r²SCAN with half a core hole gives an O atom (neighbours Zn at 1.91 Å (which has 4 O), In at 2.10 Å (5 O), Zn at 2.10 Å (4 O), In at 2.22 Å (5 O)) in reduced-density amorphous InGaZnO4 (ρ = 5.24 g cm⁻³) (melt-quench model no. 4, without defects, 1 eV smearing, energy calibration from the experimental ZnO peak position) (remark: such values missed their lab check; a learned potential made the glass) a X-ray absorption onset E_onset at the O K edge (0.25 Mb criterion) of 531.83 eV, a centroid energy of the O K-edge absorption spectrum between 528 and 548 eV of 538.78 eV, a location of the 1st of 3 maxima in the O K-edge absorption cross-section of 533.8 eV, an energy of the 2nd of 3 peaks in the O K-edge XANES of 538.2 eV and an O K-edge absorption peak energy (3rd of 3 peaks) of 543.7 eV.